Simulation summary

Formula	Symmetry	Case	measured	Functional	Remark	Result
hexagonal GaYO3	P63cm	Zn_Ga defect, 1 in 6	-	GGA-PBEsol	-	net magnetic moment of the simulation cell (spin only) 1 μ_B; maximum atom-resolved spin moment 0.153 μ_B
orthorhombic Sn3AlZn4SrBa	I212121	-	-	HSE	doubtful	density of states within about 0.4 eV of the Fermi energy 0.187 states/eV per atom
ZnN6	C2	-	ZnN6 (phase not stated): formation enthalpy = 52 kcal/mol (298.15 K)	r²SCAN+rVV10	-	E_f 0.35 eV/atom
SnAg4Se5	-	(001) film, about 8 Å thick, with Ti for the outermost Sn	-	GGA-PBEsol	-	average distance from each atom to its closest neighbor 2.543 Å; thickness between the outermost atoms 6.704 Å; d_NN between a substituted site and the rest of the film 2.458 Å
La8Ag2Al	C2/m	(110) surface, 9.8 Å film	-	r²SCAN+SOC	-	workfunction 2.70 eV
monoclinic CoLaC	P21/c	-	-	HSE	doubtful	theoretical lowest direct band-gap energy E_dir 0.504 eV
tetragonal Ni4Rh5 (001) surface	I4/mmm	7.3 Å film	-	r²SCAN	doubtful	workfunction 4.87 eV
Cd4HgSTe4	R3m	(11-20) surface, 4.5 Å film	-	r²SCAN	-	surface formation energy 0.20 J m-2
Hf3Pd5	P4/mmm	(110) surface, 7.2 Å film	-	WC	doubtful	density of states within about 0.2 eV of the Fermi energy 0.578 states/eV per atom
rhombohedral Ta2TiCr2C5	R3m	Nb_Ti defect, 1 in 4	-	r²SCAN	not the ground state; doubtful: two programs disagree under PBEsol	net magnetic moment of the simulation cell (spin only) 18.46 μ_B
orthorhombic LuYLa2O4Te2	Amm2	-	-	SevenNet-l3i5 (machine-learned potential)	-	E_f -2.97 eV/atom
monoclinic Al2ZnY8	C2/m	-	-	GGA-PBEsol	-	Θ_D (elastic) 250.4 K
Ga4NP3	Pmm2	-	-	GGA-PBEsol	-	theoretical highest occupied to lowest unoccupied eigenvalue gap 0.000 eV
Hf4TiC2N3	Immm	S substituting for C, 1 in 6	-	SOGGA	doubtful: it includes the strain energy of another functional's geometry	substitution energy E_sub 0.61 eV
tetragonal PtCs2H4	P42/mnm	-	-	GGA-PBEsol	-	theoretical lowest direct band-gap energy E_dir 3.389 eV
tetragonal In3Pd2 (100) surface	P4/mbm	3.6 Å film	-	r²SCAN	doubtful	density of states within about 0.2 eV of the Fermi energy 0.575 states/eV per atom
Nb2CN	Cmc21	neutral C-on-N antisite, 32-atom cell, from the pure elements	-	PET-MAD-S 1.6 (machine-learned potential)	-	formation energy E_f 2.14 eV
monoclinic BiAgCuO3	Pc	-	-	SevenNet-0 (machine-learned potential)	-	VRH shear modulus G 17.59 GPa; E_VRH 48.97 GPa; highest Γ-point phonon frequency of the simulation cell 482.7 cm⁻¹; isotropic Poisson ratio (VRH) 0.392; polycrystalline longitudinal sound velocity 3.545 km s⁻¹; polycrystalline shear wave velocity 1.494 km s⁻¹
Na2MgZrSe4	P2/m	-	-	GGA-PBEsol	-	mean atomic volume 22.7 Å³/atom
monoclinic Al8In8S15I	Cm	-	-	HSE	-	density of states within about 0.4 eV of the Fermi energy 0.048 states/eV per atom
trigonal CuScSe2	P3m1	-	-	MACE-MPA-0 (machine-learned potential)	-	elastic constant C44 22.94 GPa; isotropic Poisson ratio (VRH) 0.317; polycrystalline longitudinal sound velocity 4.471 km s⁻¹; polycrystalline shear wave velocity 2.314 km s⁻¹; Θ_D (elastic) 277.7 K
MoPt6Ni5	Immm	(001) surface, 5.7 Å film	-	r²SCAN	doubtful	workfunction 5.06 eV
orthorhombic Zn3Hg2Se4Te (010) surface	Imm2	6.3 Å film	-	GGA-PBEsol	-	surface formation energy 0.32 J m-2
monoclinic Ni2PtLa	C2/m	V_Ni[0] defect, 36-atom cell	-	r²SCAN	-	density of states within about 0.4 eV of the Fermi energy 0.791 states/eV per atom
AlCo2Ir	-	(110) film, about 7 Å thick, with Ag for the outermost Al	-	PBEsol+DMFT	-	largest local d moment surviving at long times in the paramagnet 0.795 μ_B; largest unscreened (instantaneous) d-shell local moment 1.631 μ_B; quasiparticle mass renormalisation 1.771
Ga8Te5Se2S	Pm	-	-	PET-OMAD-S+D3(BJ) (machine-learned potential)	-	E_f -0.35 eV/atom
tetragonal Ir2TaMg	P4/mmm	-	-	LDA	-	density of states within about 0.4 eV of the Fermi energy 0.582 states/eV per atom
monoclinic PbGe2F6	C2/m	Pb_i[0] defect, 36-atom cell, from the pure elements	-	LDA	doubtful: it includes the strain energy of another functional's geometry	formation energy E_f 2.50 eV
tetragonal WNb2Si2 (100) surface	P4/mbm	13.1 Å film	-	HSE	-	theoretical electronic band gap 0.00 eV
triclinic InAl3Fe6Si6	P1	-	-	SevenNet-0 (machine-learned potential)	-	E_f -0.44 eV/atom
monoclinic SnSi3C2Ge2	C2	V_Ge[0] defect, 32-atom cell, from the pure elements	-	GGA-PBEsol	-	formation energy E_f 2.05 eV
tetragonal InNb2	I4/mmm	Cr_Nb defect, 1 in 18	-	TM	-	density of states within about 0.4 eV of the Fermi energy 0.815 states/eV per atom